Q: What does r2SCAN-L give for Ag8Ga in I4/mmm?
A: The density of electronic states g(E) within roughly 0.4 eV on either side of the Fermi level is 0.275 states/eV per atom.